Q: What does r²SCAN+D4 give for NaSbBr$_2$Cl$_2$ (Pm, no. 6) (+1% (100) biaxial strain)?
A: The calculated band gap is 2.0 eV.

Task: estimate the GGA-PBEsol result for Ta$_2$O$_5$ (Pmmn, no. 59) (+0.75% strain applied along the [001] axis).
Answer: longest distance from Ta to its first shell of neighbours 2.191 Å and mean transverse strain -0.144 %

Q: What does r²SCAN give for ordered Sn$_{0.5}$Si$_{0.5}$O$_2$ (P$\bar{4}$2$_1$m, no. 113) (+1.5% (001) biaxial strain)?
A: The calculated smallest direct gap is 2.294 eV.

Q: What does MEAM (force field) give for MnFe$_2$ (P$\bar{3}$m1, no. 164)?
A: The volume is 12 Å³/atom.

Q: What does WC give for MgPt (P2$_1$3, no. 198) (-1% (001) biaxial strain)?
A: The calculated band gap is 0.0 eV.

Q: What does GGA-PBE give for In$_3$P$_2$As (I$\bar{4}$m2, no. 119)?
A: The mean electron mass is 0.03 m_e.

Task: estimate the GGA-PBEsol result for ordered Cd$_{1.5}$Mg$_{0.5}$CoO$_3$ (P31m, no. 157) (remark: not the ground state).
Answer: calculated band gap 0.0 eV

Task: estimate the r²SCAN result for Fe$_4$SbB$_3$O$_{10}$ (Cm, no. 8).
Answer: largest spin moment on one atom 3.660 μB

Q: What does GGA-PBE give for hcp Sc (P6$_3$/mmc, no. 194)?
A: The lowest optical phonon at the zone centre (negative if imaginary) is 133.4 cm⁻¹.

Task: estimate the r²SCAN result for Pt5PdGe2Si (Amm2) (+3% uniaxial strain along [010]).
Answer: density of states within about 0.2 eV of the Fermi level 0.208 states/eV per atom, energy relative to the unstrained cell 4.680 meV/atom and uniaxial stress, positive in tension 3.443 GPa

Experimentally, Ni3B (orthorhombic, Pnma) has a formation enthalpy of -88.9 kJ/mol, or -0.23 eV/atom (298 K).
Q: What does GGA-PBE give for Ni$_3$B (R$\bar{3}$c, no. 167)?
A: The energy of formation is -0.1 eV/atom.

Q: What does WC give for ordered AlAs$_{0.4}$Sb$_{0.6}$ (I$\bar{4}$m2, no. 119)?
A: The mean electron mass is 0.12 m_e.

Q: What does GGA-PBEsol give for MoTiCN (Pm, no. 6)?
A: The energy of formation is -0.9 eV/atom.

Task: estimate the GGA-PBE result for NiCo$_5$Pd$_2$ (P3m1, no. 156) (+3% biaxial strain parallel to (0001), zero out-of-plane strain).
Answer: net moment 1.2 μB/atom

Q: What does GGA-PBE give for VB (Cmcm) (on the lattice of MoB)?
A: The density of states within about 0.2 eV of the Fermi level is 0.383 states/eV per atom and the mean Fermi velocity is 3.343 10⁵ m/s.

Task: estimate the PET-OMat-S (machine-learned potential) result for ordered In$_{0.5}$Ga$_{0.5}$As (P3m1, no. 156) (-2% (10$\bar{1}$0) biaxial strain).
Answer: volume 26 Å³/atom